Task: estimate the LDA result for WTaMoRu in P4mm.
Answer: D(E) averaged from about 0.2 eV below to about 0.2 eV above EF 0.704 states/eV per atom and average Fermi velocity 3.558 10⁵ m/s

Q: What does PBEsol give for BaAg2As2 in P4/mmm?
A: The ρλ along the c-axis is 8.460 10⁻¹⁶ Ω m².